Simulation summary

At the HSE06 level, NH4SbS2 (space group C2/c) shows a calculated band gap of 2.42 eV.
At the r²SCAN+rVV10 level, ZnBeGe2N4 (space group Pmn21) shows a density of 5.65 g/cm³, an energy above competing phases of 19 meV/atom and a cohesive energy of 4.70 eV/atom.